DFT results

| crystal | space group | case | functional | remark | result |
|---|---|---|---|---|---|
| HfPt$_2$S$_3$Se$_3$ | - | N on the S site (site 2 of 3) in a sheet, substituted fraction x = 1/9 | r²SCAN+rVV10 | doubtful | VBM depth below vacuum 5.75 eV |
| intermetallic SrAl$_4$Ga$_2$ | Pmm2, no. 25 | - | optB88-vdW | - | DOS near E$_F$ (about ±0.4 eV) 0.301 states/eV per atom |
| zirconium monosulfide | - | thin film exposing the (100) face, thickness ≈ 9 Å, Te substituted for the outermost S | hybrid DFT (HSE06) | - | computed band gap 0.00 eV |
| intermetallic YZrCo$_2$ | P4/mmm, no. 123 | - | DFT (PBEsol) | - | a-axis lattice constant 3.194 Å; lattice parameter c 6.568 Å; crystal density 7.387 g/cm^3; nearest-neighbor distance averaged over all atoms 2.738 Å; shortest nearest-neighbor distance 2.678 Å |
| intermetallic Ti$_5$In$_{11}$ | P4mm, no. 99 | Zn on the In site (site 6 of 7), substituted fraction x = 1/22 | DFT (PBEsol) | - | DOS near E$_F$ (about ±0.4 eV) 0.573 states/eV per atom |
| (100) intermetallic PtNi$_2$Cu$_5$ surface | I4/mmm, no. 139 | film thickness 3.6 Å | DFT-LDA | - | computed band gap 0.00 eV |
| Re$_2$STe$_3$ | P$\bar{1}$, no. 2 | isolated sheet, layer count 2 | rVV10 | - | conduction band minimum below the vacuum level 4.19 eV |
| Ca$_2$MgO$_3$ (calcium magnesium oxide) | Immm, no. 71 | (001) slab, film thickness 19.5 Å | rigid-ion Morse (force field) | - | surface formation energy 1.51 J m-2 |
| Rb$_3$Te$_2$Se | P3, no. 143 | - | revTPSS | doubtful: it includes the strain energy of another functional's geometry | enthalpy of formation -0.94 eV/atom |
| Ti$_3$S$_5$Te | P3m1, no. 156 | neutral vacancy on the S sublattice (site 5 of 5), pure-element reservoirs, 36-atom supercell | DFT (r2SCAN) | doubtful: it includes the strain energy of another functional's geometry | formation energy 2.92 eV |
| pyrite-type PbO2 | Pa-3 | Sc substituting for Pb, 1 in 8 | DFT (r2SCAN) | - | a-axis lattice constant 5.341 Å; ⟨d⟩ from the doped site to its 6 NNs 2.148 Å; relative change in mean atomic volume -1.409 % |
| NaLiSn$_2$Br$_6$ (sodium lithium tin bromide) | R3, no. 146 | neutral vacancy on the Br sublattice (site 2 of 2), 30 atoms per supercell | GW (G0W0@r²SCAN) | - | computed E$_{gap}$ (HOMO-LUMO) 1.512 eV |